* slab of Si(110) whose top-layer atoms are each capped with one F, etch step F2(g) → F (on a further Si) + F (on the site's neighbour Si), with the surface's Si-Si parted (the first reaction of F2 near the Si-Si chain bond of (*Si)(*SiF)2SiF), 1.25 nm² surface cell: HSE06-D3(BJ)//r2SCAN+rVV10 (remark: r2SCAN+rVV10 missed its lab check on barriers; a lower path may exist; another bond may react more easily) barrier height ΔE‡ above the adsorbed pre-reaction complex 0.31 eV, E(TS) − E(separated reactants) 0.27 eV, reverse barrier 6.92 eV, overall barrier height (largest energy of any state relative to any preceding state) 0.31 eV
* hydroxylated anatase TiO2(001), with 4.7 terminal OH per nm², reaction O-H* + O-Ti(OEt)3* → (O)2Ti(OEt)2* + EtOH (later ligand exchange; following O-H* + Ti(OEt)4 → O-Ti(OEt)3* + EtOH; the grafted Ti is bonded to one O and one OH of the surface), 1.28 nm² cell: ωB97M-V//r2SCAN+rVV10 (remark: r2SCAN+rVV10 missed its lab check on barriers; a higher saddle may lie on the way; a lower path may exist) activation energy 0.95 eV, reverse reaction barrier relative to the adsorbed product state 0.58 eV, overall energy barrier including desorption (largest rise from any state to a later one) 1.00 eV
* dimerized Ge(100)-(2×1) with one terminal Ge-H bond per dimer atom, etch step (*Ge)2(*GeH)Ge(OH) + H2O(g) + H2O(g) → (*Ge)2Ge(OH)2 + *GeH2 + H2O(g) (H2O breaking the Ge-Ge dimer bond, with a second H2O as the proton's relay), 1.28 nm² surface cell: RPBE//r2SCAN+rVV10 (remark: r2SCAN+rVV10 missed its lab check on barriers) barrier height ΔE‡ above the adsorbed pre-reaction complex 1.44 eV, E(TS) − E(separated reactants) 1.13 eV, activation energy of the reverse reaction starting from the adsorbed products 0.83 eV
* amorphous SiO2 with 4.1 × 10¹⁴ OH groups/cm², reaction O-H* + O-Sn(OMe)3* → (O)2Sn(OMe)2* + MeOH (later ligand exchange; following O-H* + Sn(OMe)4 → O-Sn(OMe)3* + MeOH; the grafted Sn is bonded to one O and one OH of the surface), 1.45 nm² supercell: HSE06-D3(BJ)//r2SCAN+rVV10 with a CCSD(T) cluster correction (remark: r2SCAN+rVV10 missed its lab check on barriers; one patch of a glass that a learned potential made) activation energy 0.67 eV, reverse barrier height measured from the adsorbed product state 0.74 eV, overall energy barrier including desorption (largest rise from any state to a subsequent one) 0.79 eV
* hydroxylated (110) face of rutile SnO2 with 4.7 terminal OH and 4.7 bridging OH per nm², reaction O-H* + InMe2(dmp) → O-InMe(dmp)* + CH4 (first ligand exchange; dmp = 3-dimethylaminopropyl), 1.29 nm² surface cell: r2SCAN+rVV10 (remark: this method missed its lab check on barriers; a barrierless path may exist; a higher saddle may lie on the way; other bonds change too; sensitive to the slab's thickness) ΔE‡ (from the adsorbed state) 0.28 eV, apparent activation energy (TS relative to the separated reactants) -0.41 eV, reverse reaction barrier relative to the adsorbed product state 1.72 eV, overall energy barrier including desorption (largest rise from any state to a later one) 0.28 eV
* Si0.5Ge0.5(100)-(2×1) with its dimer atoms each bearing one F, etch step F(g) → F (on its neighbour Si), with none of the surface's bonds parted (the first reaction of F• near the Ge-Si back bond of (*Ge)(*Si)GeF2; once the site has reacted with 1 F2), near the site: one Si atom starts bonded to Si at 2.34, Si at 2.36, Si at 2.38, Ge at 2.40 Å, 1.22 nm² cell: r2SCAN+rVV10 (remark: this method missed its lab check on barriers; another bond may react more easily; no saddle was found; one random arrangement of the alloy; semilocal DFT tends to lower or remove radicals' barriers) Ea from the initial state of the path 0.00 eV
* hydroxylated α-Al2O3(0001), with 15.3 bridging OH per nm², reaction O-Ti(OiPr)3* + H2O → O-Ti(OH)(OiPr)2* + iPrOH (co-reactant's ligand exchange; following O-H* + Ti(OiPr)4 → O-Ti(OiPr)3* + iPrOH; the grafted Ti is bonded to one O and two OH of the surface), 1.37 nm² supercell: RPBE//r2SCAN+rVV10 (remark: r2SCAN+rVV10 missed its lab check on barriers) intrinsic activation energy (adsorbed state to transition state) 1.24 eV, ΔE‡ relative to separated reactants 0.98 eV, reverse barrier height measured from the adsorbed product state 0.97 eV, overall energy barrier including desorption (largest rise from any state to a subsequent one) 1.24 eV
* β-Si3N4(0001) with 6.0 F and 6.0 NH per nm², ligand transfer F* + Hhfac → hfac* + HF, which hands hfac to a top Si atom (originally bonded to 3 N and 1 F), 1.50 nm² cell: rev-vdW-DF2//r2SCAN+rVV10 (remark: r2SCAN+rVV10 missed its lab check on barriers) barrier height measured from the adsorbed state 2.12 eV, energy of the transition state relative to the isolated reactants 1.66 eV, activation energy of the reverse reaction, measured from the adsorbed products 1.14 eV, overall barrier including desorption (largest rise from any state to a later one) 2.12 eV